formula & space group & case & functional & remark & ΔE$_{sub}$ [eV] \\
\hline
beta-Sn3N4 & P63/m & C substituting for N (site 2 of 2), 1 in 16 & PBEsol & - & 2.86 \\
In$_4$P$_3$As & Pm, No. 6 & N$_\text{P}$ (site 3 of 3), 1 of 12 replaced & PBE+D3 & doubtful: it includes the strain energy of another functional's geometry & 1.00 \\
InGaAl2O6 & Cm & Hg substituting for Al (6-fold site), 1 in 6 & PBE & - & 7.84 \\
TiNbSi4 & F222 & Hf substituting for Ti, 1 in 6 & SevenNet-l3i5 (machine-learned potential) & - & 0.08 \\
InCdSc$_6$ & P-6m2, No. 187 & Hg$_\text{In}$, 1 of 6 replaced & PBEsol & - & 0.16 \\
B20 RhSi & P213 & Sb substituting for Si, 1 in 16 & PBEsol & doubtful: it includes the strain energy of another functional's geometry & 2.21 \\
Au$_2$P$_3$ & C2/m, No. 12 & Ag$_\text{Au}$ (2-fold site), 1 of 12 replaced & revPBE+D3(BJ) & doubtful: it includes the strain energy of another functional's geometry & 0.29 \\
HfSrLi$_2$Ge$_2$ & P-62m, No. 189 & Bi$_\text{Ge}$ (next to 6 Li), 1 of 12 replaced & PBEsol & - & -0.18 \\
Ga$_3$AsSb$_2$ & Pm, No. 6 & Sn$_\text{Ga}$ (site 3 of 6), 1 of 12 replaced & PBEsol & doubtful & 0.73 \\
WSSe & P3m1 & P substituting for S (site 1 of 4), 1 in 16 & PBE+D3(BJ) & - & 1.64 \\
AlNbTiC & P-3m1, No. 164 & W$_\text{Ti}$, 1 of 8 replaced & vdW-DF2 & doubtful: it includes the strain energy of another functional's geometry & 0.88 \\
Al6C3N2 & R-3m & Cl substituting for N, 1 in 6 & SevenNet-l3i5 (machine-learned potential) & - & 1.92 \\
HfZrO4 & P-4m2 & Y substituting for Zr, 1 in 4 & r2SCAN+rVV10 & doubtful: it includes the strain energy of another functional's geometry & 2.58 \\
Zr$_3$GeO$_8$ & I-42m, No. 121 & Sc$_\text{Zr}$ (8-fold site), 1 of 6 replaced & PBEsol & - & 2.74 \\
rock-salt TiC & Fm-3m & B substituting for C, 1 in 27 & SevenNet-0 (machine-learned potential) & - & 0.89 \\
6R-CaSi$_2$ & R-3m, No. 166 & Al$_\text{Si}$ (site 1 of 2), 1 of 16 replaced & r2SCAN & doubtful: it includes the strain energy of another functional's geometry & 0.28 \\
rutile VO$_2$ & - & Cl$_\text{O}$, 1 of 16 replaced & LDA & - & 2.71 \\
TiHf$_3$Se$_8$ & P2/m, No. 10 & As$_\text{Se}$ (site 3 of 4), 1 of 16 replaced & r2SCAN+rVV10 & doubtful: it includes the strain energy of another functional's geometry & 2.15 \\
B$_3$N$_2$P & P3m1, No. 156 & S$_\text{P}$, 1 of 4 replaced & PBEsol & - & 0.80 \\
SnSi$_5$C$_6$ & P3m1, No. 156 & B$_\text{C}$ (site 2 of 6), 1 of 24 replaced & PBE & doubtful: it includes the strain energy of another functional's geometry & 1.60 \\
Ge$_3$Si & Cm, No. 8 & In$_\text{Ge}$ (site 9 of 9), 1 of 27 replaced & r2SCAN & doubtful & 0.61 \\
Ga$_3$InTeSe$_3$ & P3m1, No. 156 & P$_\text{Te}$, at a (0001) biaxial strain of -0.75% (ordered structure's axes), site fraction 1/4 & SevenNet-l3i5+D3(BJ) (machine-learned potential) & - & 0.40 \\
Pb$_2$GaHg$_2$Pt & R-3m, No. 166 & Ag$_\text{Pt}$, 1 of 4 replaced & PBE & - & 0.71 \\
AlRu & R-3m, No. 166 & Ga$_\text{Al}$, 1-in-16 doping, with -1.5% equibiaxial strain parallel to (111) & PBEsol & - & 0.60 \\